According to LAK with a full core hole on r²SCAN geometries, an O atom (neighbours Zn at 1.92 Å (which has 4 O), In at 2.00 Å (4 O), In at 2.08 Å (5 O); 2.39 Å from the defect) at an O vacancy (charge +2; the missing O was bonded to 3 In; nearest metals In at 2.4 Å, In at 2.6 Å, In at 2.9 Å, Zn at 3.1 Å and In at 4.0 Å) in low-density amorphous structure of InGaZnO4 at 4.75 grams per cubic centimetre (remark: such values missed their lab check; a learned potential made the glass) has a change in oxygen K-edge X-ray absorption onset energy from that of the same atom without the defect of -0.86 eV and a centre-of-gravity shift of the O K-edge absorption spectrum with respect to the same atom in the defect-free cell of -0.38 eV.